Crystal  Theory  Remark  Result
PbFCl-type LaSF(001)/cubic InP(110) interface  r2SCAN+rVV10  -  work of separation 0.788 J/m²; shortest distance across 2.65 Å; interface dipole -0.315 eV
Rh(111)/MgO(001) interface  r2SCAN+rVV10  -  spacing 2.54 Å
Sb$_3$Hf/ZrO$_2$ interface  r²SCAN  a learned potential made the glass; this method failed a lab check: effective work function on HfO₂  effective work function 4.16 eV
orthorhombic BaI$_2$(100)/hexagonal ZnO(11$\bar{2}$0) interface  r2SCAN+rVV10  -  work of separation 0.522 J/m²; shortest distance across 2.66 Å; interface dipole 0.492 eV